Calculated properties

Formula  Symmetry  Case  Theory  Remark  Result
B2 PdIn  -  biaxially strained by +3% in the (111) plane  r2SCAN meta-GGA  -  electronic density of states near the Fermi level (within about 0.2 eV) 0.343 states/eV per atom; direction-averaged in-plane stress σip (positive for tension) 5.974 GPa
Ag2TiCl6  R-3  -  GW (G0W0@r²SCAN)  -  theoretical Eg^dir 3.196 eV
Zn2HgS2Te  I-4m2  at 3 GPa  GLLB-SC  -  hole eff. mass (directional harmonic avg.) 0.224 mₑ
Fe7InN2  Fm-3m  -  HSE06 hybrid DFT  doubtful  cell volume per atom 11.8 Å³ per atom